Calculated properties

baddeleyite-type hafnia, N-H pair (N_O–H_i), charge +1, spin 1/2, on the O site with 3 Hf at a mean 2.08 Å, about C1 symmetry, nucleus: O with 3 Hf at 2.05 to 2.16 Å, 2.5 Å from the atom with the most spin / r2SCAN on HSE06 geometries (remark: this charge is never the stable one; the sign means little, as η is near 1) / ¹⁷O nuclear quadrupole coupling e²Qq/h 1.03 MHz
alpha-quartz silica, C-Ge pair (C_Si–Ge_Si), charge -1, spin 1/2, about C1 symmetry, nucleus: O with 1 Si at 1.60 Å and 1 Ge at 1.90 Å, 1.9 Å from the atom with the most spin / r2SCAN on HSE06 geometries (remark: this charge is never the stable one; the sign means little, as η is near 1) / ¹⁷O nuclear quadrupole coupling e²Qq/h -3.88 MHz